First-principles data

Si: the Si(001) surface with 2 O and 4 H added, and 2 Si removed, structure a87f78; PBEsol; energy change from the start: -5.12 eV